DFT results

r²SCAN+rVV10 run on Ni₄Sb₅Te₉ [C2/m, #12], spin polarization neglected finished: formation energy = -0.1 eV/atom
r²SCAN run on calcium fluoride CaF₂ [P6/mmm, #191] finished: incompressibility = 71 GPa; vs experiment: CaF2 (fluorite, Fm-3m): bulk modulus 81 GPa (isothermal, diamond anvil cell XRD)
r²SCAN run on MnB3 [P-6m2] finished: rigidity modulus = 232 GPa, modulus of elasticity in tension = 526 GPa
r²SCAN+rVV10 run on Rb₃SbTe₄ (110) surface [Pnma, #62] (remark: perhaps lowered by a distortion) finished: surface energy γ = 0.3 J/m²
a test of r²SCAN+rVV10's magnetic order (no splitting calculated) run on cesium thallium chloride Cs₄TlCl₆ [P4/mnc, #128] (remark: not an altermagnet) finished: HSE06-calculated average altermagnetic (AM) splitting of opposite-spin bands = 0.000 eV
HSE run on Th₅Ir₂Pt₂Cd intermetallic [P2/m, #10] finished: calculated bandgap energy = 0.0 eV
r²SCAN run on TaFe2AlC2 [P63/mmc] finished: calculated bandgap energy = 0.0 eV
r²SCAN+rVV10 run on CuMoAsS [R3m, #160] finished: energy relative to competing phases = 77 meV per atom